{"compound": "TaS₂ (tantalum disulfide)", "space_group": "R3̄m, no. 166", "method": "r2SCAN+rVV10", "density of states within about 0.2 eV of the Fermi level [states/eV per atom]": 0.511, "mean Fermi velocity [10⁵ m/s]": 5.224}
{"compound": "Al1 B3 P2 Sb2", "space_group": "Cmm2, no. 35", "method": "r2SCAN meta-GGA", "density of states within about 0.2 eV of the Fermi level [states/eV per atom]": 0.017, "shear modulus (Hill average) [GPa]": 77.55, "Young's modulus (Hill average) [GPa]": 186.5, "Poisson's ratio (Hill average)": 0.203, "Vickers hardness (empirical estimate) [GPa]": 11.71, "longitudinal speed of sound in a polycrystal [km/s]": 6.842}